First-principles data

MS0 gives Ge1 Ti1 V1 in Ima2 a density of states within about 0.2 eV of the Fermi level of 0.754 states/eV per atom.

DFT (LDA) predicts that Y1 Zn2 in Fd-3m has a density of states within about 0.2 eV of the Fermi level of 0.663 states/eV per atom.

HISS gives Mo1 Pt4 Ta1 in Pmmm a density of states within about 0.2 eV of the Fermi level of 0.378 states/eV per atom.

SCAN predicts that Sc1 Si1 Zr2 in I-4m2 (cell parameters taken from ScZr2Al) has a density of states within about 0.2 eV of the Fermi level of 1.086 states/eV per atom and a mean Fermi velocity of 2.592 10⁵ m/s.

LDA (VWN) predicts that Gd2BiO2 in I4/mmm has a density of states within about 0.2 eV of the Fermi level of 0.146 states/eV per atom, a spin polarisation near the Fermi level of -13.22 % and a largest spin moment on one atom of 6.864 μB.

DFT (LDA) predicts that Ga1 O1 Sc3 in Pm-3m (cell parameters taken from Sc3FeO) has a density of states within about 0.2 eV of the Fermi level of 0.514 states/eV per atom.

DFT (LDA) gives In3Te4 in R-3m (-0.5% biaxial strain in the (0001) plane) a density of states within about 0.2 eV of the Fermi level of 0.239 states/eV per atom, an energy relative to the unstrained cell of 0.276 meV/atom and a mean in-plane stress, positive in tension of -0.385 GPa.

DFT (LDA) predicts that cobalt monoboride in Cmcm has a density of states within about 0.2 eV of the Fermi level of 0.354 states/eV per atom and a mean Fermi velocity of 3.214 10⁵ m/s.

DFT (LDA) predicts that ordered HfSSe0.5Te0.5 in P3m1 has a density of states within about 0.2 eV of the Fermi level of 0.256 states/eV per atom.

DFT-HSE06 predicts that rhodium in R-3m has a density of states within about 0.2 eV of the Fermi level of 0.963 states/eV per atom and a mean Fermi velocity of 5.681 10⁵ m/s.

MS1 predicts that ordered YFe2Si1.5Ge0.5 in Amm2 (under biaxial strain of +2.4% in the (001) plane) has a density of states within about 0.2 eV of the Fermi level of 0.666 states/eV per atom.

MN15-L predicts that In2GaAs2Sb in P-3m1 has a density of states within about 0.2 eV of the Fermi level of 0.431 states/eV per atom.

AM05 predicts that Ca1 Pt3 Sr1 Zn1 in R3m (at p = 15 GPa) has a density of states within about 0.2 eV of the Fermi level of 0.254 states/eV per atom.

rVV10 gives N1 Si1 Ti2 in R-3m a density of states within about 0.2 eV of the Fermi level of 0.709 states/eV per atom and a mean Fermi velocity of 3.860 10⁵ m/s.

rev-vdW-DF2 predicts that Cd1 Sn3 in I4/mmm (remark: doubtful) has a density of states within about 0.2 eV of the Fermi level of 0.548 states/eV per atom and a mean Fermi velocity of 10.06 10⁵ m/s.

MS2 predicts that Au1 In1 Sb2 in P4/mmm has a density of states within about 0.2 eV of the Fermi level of 0.501 states/eV per atom.

optPBE-vdW predicts that ZrHf2Ru in P4mm (on the lattice of ZrTa2Ru) has a density of states within about 0.2 eV of the Fermi level of 1.053 states/eV per atom and a mean Fermi velocity of 3.846 10⁵ m/s.

DFT-PBEsol predicts that Au1 Cd1 Cs2 I1 in P4/nmm (at p = 2 GPa) has a density of states within about 0.2 eV of the Fermi level of 0.256 states/eV per atom.

DFT-PBEsol gives Cu2 Ir2 Ni1 in R-3m (cell parameters taken from Ir2Cu2Pd) a density of states within about 0.2 eV of the Fermi level of 0.946 states/eV per atom, a spin polarisation near the Fermi level of -13.01 % and a largest spin moment on one atom of 0.287 μB.

DFT-HSE06 gives Ru1 Ta2 in P-3m1 a density of states within about 0.2 eV of the Fermi level of 0.253 states/eV per atom.

DFT-HSE06 gives eta-Ti3N2 a density of states within about 0.2 eV of the Fermi level of 0.258 states/eV per atom.

BEEF-vdW predicts that Al2 Bi1 P1 Te4 in P2/m has a density of states within about 0.2 eV of the Fermi level of 0.437 states/eV per atom.

WC gives As1 In4 N2 P1 in Pm a density of states within about 0.2 eV of the Fermi level of 0.157 states/eV per atom.

TM predicts that V2Mo in P-3m1 has a density of states within about 0.2 eV of the Fermi level of 1.212 states/eV per atom and a mean Fermi velocity of 3.243 10⁵ m/s.

rev-vdW-DF2 gives NiGaO3 in P63/mmc (+0.5% biaxial strain in the (11-20) plane) a density of states within about 0.2 eV of the Fermi level of 0.259 states/eV per atom, a spin polarisation near the Fermi level of 98.60 % and a largest spin moment on one atom of 0.750 μB.

DFT-r2SCAN predicts that Mo1 Zr3 in Cmmm has a density of states within about 0.2 eV of the Fermi level of 1.175 states/eV per atom.

HISS+SOC gives Hf1 Ti1 Zn1 in P4/nmm a density of states within about 0.2 eV of the Fermi level of 0.499 states/eV per atom.

BLYP gives Ga1 Pt1 Rh1 Zn1 in Pmmm a density of states within about 0.2 eV of the Fermi level of 0.256 states/eV per atom.

BEEF-vdW predicts that TaSnSSe3 in P3m1 (+1.5% shear strain between [11-20] and [1-100]) has a density of states within about 0.2 eV of the Fermi level of 0.421 states/eV per atom, an energy relative to the unstrained cell of 0.736 meV/atom and a shear stress of 0.592 GPa.

DFT-HSE06 gives MoGeO2 in R-3m (-3% uniaxial strain along [11-20], other dimensions held) (remark: doubtful) a density of states within about 0.2 eV of the Fermi level of 0.272 states/eV per atom and an energy relative to the unstrained cell of 11.61 meV/atom.

DFT (LDA) predicts that Al1 In2 P2 Sb1 in P3m1 has a density of states within about 0.2 eV of the Fermi level of 0.053 states/eV per atom.

optB86b-vdW gives Al2 Ta1 Zn1 in I-4m2 a density of states within about 0.2 eV of the Fermi level of 0.349 states/eV per atom and a mean Fermi velocity of 5.438 10⁵ m/s.